Computed values

H adatom on Ir(211) precovered with 9.1 O atoms per nm², slab area 1.09 × 10⁻¹⁴ cm² per cell by optB88-vdW//rev-vdW-DF2 (remark: the same calculation in rev-vdW-DF2 missed its lab check on clean surfaces; the layer rearranges into a lower form than its reference; the search may have missed a lower arrangement of the layer) -> ΔEf (vs. H2(g)) -0.35 eV, adsorption energy difference from the bare surface (positive if weaker) 0.37 eV
RhO(hfac)/Rh(100), hfac: hexafluoroacetylacetonate by RPBE//rev-vdW-DF2 (remark: the same calculation in rev-vdW-DF2 missed its lab check) -> energy of formation from Rh(s), H2O(g), CH4(g), HF(g) and H2(g) 12.70 eV